DFT results

hexagonal C40 TiSi2, ε_[1-100] = +0.5%, uniaxial
functional: HSEsol
density of states N(E) averaged over approximately E_F ± 0.2 eV: 0.304 states/eV per atom
ΔE vs. the undeformed cell: 0.379 meV/atom
uniaxial stress (tension positive): 1.742 GPa

Ga2SSe2 [P-3m1]
functional: DFT-LDA
density of states N(E) averaged over approximately E_F ± 0.2 eV: 0.397 states/eV per atom
modulus of rigidity (Hill average): 15.78 GPa
E_VRH: 42.02 GPa
stiffness matrix element C11: 108.8 GPa
stiffness matrix element C12: 45.86 GPa
stiffness matrix element C13: 23.85 GPa

Al2B3As3Sb2 [Imm2], ε_[010] = +2%, uniaxial
functional: r2SCAN meta-GGA
density of states N(E) averaged over approximately E_F ± 0.2 eV: 0.070 states/eV per atom
ΔE vs. the undeformed cell: 3.718 meV/atom
uniaxial stress (tension positive): 2.895 GPa

Rh5TlAl4 [P4/mmm], +3.6% [100]/[001] shear strain
functional: MGGAC
density of states N(E) averaged over approximately E_F ± 0.2 eV: 0.252 states/eV per atom

MnV2Te4 [Cm]
functional: r2SCAN meta-GGA
density of states N(E) averaged over approximately E_F ± 0.2 eV: 0.592 states/eV per atom
electron spin polarization in an energy window around E_F: 8.11 %
highest spin moment of any atom: 3.787 μB

NbSbTe [P4/nmm]
functional: DFT (PBEsol)
density of states N(E) averaged over approximately E_F ± 0.2 eV: 1.050 states/eV per atom

Fe6CoPt2Ni [P4mm]
functional: TM
density of states N(E) averaged over approximately E_F ± 0.2 eV: 0.702 states/eV per atom
electron spin polarization in an energy window around E_F: -52.38 %
highest spin moment of any atom: 3.053 μB

Zr2PtNi3Si4 [P-4m2]
functional: SCAN
density of states N(E) averaged over approximately E_F ± 0.2 eV: 0.433 states/eV per atom